{"compound": "isolated neutral Br–Pb diatomic system", "system": "lowest electronic state found, positive if the Pb end is positive", "method": "scalar-relativistic r²SCAN", "dipole moment (2.4 Å apart) [D]": 2.02}
{"compound": "gaseous TaO(OH)", "system": "name: hydroxooxotantalum", "method": "ωB97M-V without VV10//ωB97X-D3(BJ)", "remark": "spin-contaminated", "dipole moment [D]": 2.31}
{"compound": "gaseous SnCl4(NHMe2)", "system": "name: tetrachloro(dimethylamine)tin", "method": "ωB97M-V without VV10//ωB97X-D3(BJ)", "dipole moment [D]": 6.65}
{"compound": "gaseous CoCl2(NH3)", "method": "PBE0-D3(BJ)", "dipole moment [D]": 5.87, "HOMO energy [eV]": -7.62, "calculated HOMO-LUMO gap [eV]": 4.98, "zero-point energy [kJ/mol]": 107.3, "standard entropy at 298 K [J/(mol K)]": 371, "harmonic wavenumber of the strongest infrared band [cm-1]": 1223}
{"compound": "gaseous SeFCl", "method": "PBE0-D3(BJ)", "dipole moment [D]": 1.55, "HOMO energy [eV]": -7.08, "calculated HOMO-LUMO gap [eV]": 4.68, "zero-point energy [kJ/mol]": 8.0, "standard entropy at 298 K [J/(mol K)]": 289, "harmonic wavenumber of the strongest infrared band [cm-1]": 680}
{"compound": "gaseous AlCl2(SMe)", "method": "PBE0-D3(BJ)", "dipole moment [D]": 2.06, "HOMO energy [eV]": -7.60, "calculated HOMO-LUMO gap [eV]": 6.43, "zero-point energy [kJ/mol]": 112.1, "standard entropy at 298 K [J/(mol K)]": 376, "harmonic wavenumber of the strongest infrared band [cm-1]": 610}
{"compound": "gaseous Cu(OMe)2", "system": "name: dimethoxocopper", "method": "ωB97M-V without VV10//ωB97X-D3(BJ)", "dipole moment [D]": 0.01}
{"compound": "gaseous OCHCHCO", "method": "PBE0-D3(BJ)", "dipole moment [D]": 2.47, "HOMO energy [eV]": -7.80, "calculated HOMO-LUMO gap [eV]": 5.93, "zero-point energy [kJ/mol]": 113.0, "standard entropy at 298 K [J/(mol K)]": 295}
{"compound": "gaseous Ni(C2Me2)(CO)3", "system": "name: (2-butyne)tricarbonylnickel", "method": "ωB97M-V without VV10//ωB97X-D3(BJ)", "dipole moment [D]": 2.80}
{"compound": "gaseous La(OH)2", "system": "name: dihydroxolanthanum", "method": "ωB97M-V without VV10//ωB97X-D3(BJ)", "dipole moment [D]": 0.18}
{"compound": "gaseous Nb(NtBu)Et3", "method": "PBE0-D3(BJ)", "dipole moment [D]": 0.59, "HOMO energy [eV]": -6.71, "calculated HOMO-LUMO gap [eV]": 5.92, "zero-point energy [kJ/mol]": 831.3, "standard entropy at 298 K [J/(mol K)]": 605, "harmonic wavenumber of the strongest infrared band [cm-1]": 1327}
{"compound": "gaseous IrH(Me-amd)(SiH3)(CO)2", "system": "Me-amd: N,N'-dimethylacetamidinate", "method": "ωB97X-D3(BJ)", "dipole moment [D]": 4.65}
{"compound": "gaseous CH3NOSi (SMILES O=C=N[SiH3])", "system": "from the crystal with space group Pnma, 4 formula units per primitive cell", "method": "rev-vdW-DF2", "dipole moment [D]": 2.23, "lowest harmonic wavenumber [cm-1]": 11, "mean Si-N bond length [Å]": 1.716}
{"compound": "gaseous Al(EtCp)3", "method": "PBE0-D3(BJ)", "dipole moment [D]": 0.49, "HOMO energy [eV]": -5.96, "calculated HOMO-LUMO gap [eV]": 5.44, "zero-point energy [kJ/mol]": 1102.1, "standard entropy at 298 K [J/(mol K)]": 663, "harmonic wavenumber of the strongest infrared band [cm-1]": 824}
{"compound": "gaseous TaMe4", "system": "name: tetramethyltantalum", "method": "ωB97M-V without VV10//ωB97X-D3(BJ)", "remark": "a structure keeps a stray imaginary mode", "dipole moment [D]": 0.00}
{"compound": "gaseous WCl4S, the monomer of W4Cl16S4", "system": "from the crystal with space group P21/c, 2 formula units per primitive cell", "method": "rev-vdW-DF2", "dipole moment [D]": 0.84, "lowest harmonic wavenumber [cm-1]": 59}